First-principles data

Compound & Space group & Case & Functional & Remark & Surface energy [J m-2] & expt. \\
\hline
9R-ZnS & R3m & (11-20) surface, 7.5 Å film & LDA & - & 0.61 & - \\
Hf$_3$TiO$_8$ & Immm, no. 71 & (010) surface, d$_{slab}$ = 10.1 Å & PBE & doubtful: it includes the strain energy of another functional's geometry & 1.03 & - \\
Fe4Ni & C2/m & (100) surface, 11.5 Å film & EAM (force field) & - & 1.93 & - \\
omega-Zr & P6/mmm, no. 191 & (0001) surface, d$_{slab}$ = 8.3 Å & AM05 & doubtful: it includes the strain energy of another functional's geometry & 2.32 & Zr (α (hcp), P63/mmc): mean surface energy = 1.9 J/m² \\
tetragonal HfO$_2$ & - & (100) surface, d$_{slab}$ = 19.5 Å & SevenNet-l3i5 (machine-learned potential) & - & 1.10 & - \\
WCoB & Pnma, no. 62 & (001) surface, d$_{slab}$ = 6.6 Å & PBE & doubtful: it includes the strain energy of another functional's geometry & 4.01 & - \\
thenardite (Na$_2$SO$_4$) & Fddd, no. 70 & (010) surface, d$_{slab}$ = 9.8 Å & rSCAN & doubtful: it includes the strain energy of another functional's geometry & 0.48 & - \\
TaSiC$_2$ & P6$_3$mc, no. 186 & (11$\bar{2}$0) surface, d$_{slab}$ = 6.4 Å & MACE-MPA-0 (machine-learned potential) & - & 1.68 & - \\
MgZn$_5$O$_6$ & P31m, no. 157 & (10$\bar{1}$0) surface, d$_{slab}$ = 9.7 Å & PBEsol+D3 & doubtful: it includes the strain energy of another functional's geometry & 1.58 & - \\
Mn$_2$B & I4/mcm, no. 140 & (101) surface, d$_{slab}$ = 4.8 Å & PBE & doubtful & 3.51 & - \\
Y$_2$In & P6$_3$/mmc, no. 194 & (11$\bar{2}$0) surface, d$_{slab}$ = 8.0 Å & vdW-DF-C09 & - & 1.28 & - \\
Nb$_2$O$_5$ & Pmmn, no. 59 & (010) surface, d$_{slab}$ = 19.3 Å & MACE-MPA-0+D3(BJ) (machine-learned potential) & - & 0.91 & - \\
fluorite-type PtSn2 & Fm-3m & (111) surface, 11.3 Å film & PBE & - & 0.48 & - \\
Sc$_3$RuC$_4$ & Immm, no. 71 & (100) surface, d$_{slab}$ = 4.9 Å & PBEsol & - & 2.40 & - \\
α-cristobalite SiO$_2$ & - & (110) surface, d$_{slab}$ = 10.5 Å & non-SCC DFTB (tight binding) & - & 3.75 & SiO2 (phase not stated): mean surface energy = 0.307 J/m² (silica) \\
L10 PdPt & P4/mmm, no. 123 & (110) surface, d$_{slab}$ = 5.8 Å & PBEsol & - & 2.14 & - \\
SnPbSi$_4$Ge$_6$ & Cm, no. 8 & (010) surface, d$_{slab}$ = 6.1 Å & SevenNet-0 (machine-learned potential) & - & 0.69 & - \\
Al$_5$P$_4$As & R3m, no. 160 & (11$\bar{2}$0) surface, d$_{slab}$ = 5.9 Å & SevenNet-l3i5 (machine-learned potential) & - & 0.89 & - \\
3R-CaSi$_2$ & - & (11$\bar{2}$0) surface, d$_{slab}$ = 7.6 Å & vdW-DF & - & 1.13 & - \\
TaW$_2$ & Fmmm, no. 69 & (001) surface, d$_{slab}$ = 6.8 Å & EAM (force field) & - & 2.52 & - \\
HfTaC$_2$ & P4/mmm, no. 123 & (110) surface, d$_{slab}$ = 6.8 Å & PBE & doubtful: it includes the strain energy of another functional's geometry & 1.51 & - \\
ScAuGe & F$\bar{4}$3m, no. 216 & (110) surface, d$_{slab}$ = 8.9 Å & optB88-vdW & doubtful: it includes the strain energy of another functional's geometry & 1.60 & - \\
Ti2Ni2GeSi & Pmn21 & (100) surface, 5.6 Å film & PBE & - & 2.32 & - \\
B20 RuGe & P2$_1$3, no. 198 & (001) surface, d$_{slab}$ = 4.8 Å & PBEsol & - & 1.54 & - \\
ZnPt & P213 & (001) surface, 9.7 Å film & PBE & doubtful: it includes the strain energy of another functional's geometry & 1.24 & - \\
ScNbSi4 & F222 & (110) surface, 4.2 Å film & PBEsol & - & 1.71 & - \\
SrAg2 & Imma & (110) surface, 4.1 Å film & PET-OMAD-S (machine-learned potential) & - & 0.80 & - \\
CdHg$_2$S$_3$ & P3m1, no. 156 & (11$\bar{2}$0) surface, d$_{slab}$ = 8.3 Å & TPSS & doubtful: it includes the strain energy of another functional's geometry & 0.18 & - \\
O1-LiTiS$_2$ & - & (10$\bar{1}$0) surface, d$_{slab}$ = 14.7 Å & r2SCAN & doubtful: it includes the strain energy of another functional's geometry & 0.68 & - \\
Al & Fm$\bar{3}$m, no. 225 & (111) surface, d$_{slab}$ = 11.5 Å & PET-OMAD-S (machine-learned potential) & - & 0.95 & Al (fcc, Fm-3m): mean surface energy = 1.14 J/m² \\
FeB-type YNi & Pnma, no. 62 & (010) surface, d$_{slab}$ = 6.1 Å & CHGNet 0.3.0 (machine-learned potential) & - & 0.89 & - \\
AuInTe$_2$ & P3m1, no. 156 & (11$\bar{2}$0) surface, d$_{slab}$ = 6.8 Å & PBEsol & - & 0.20 & - \\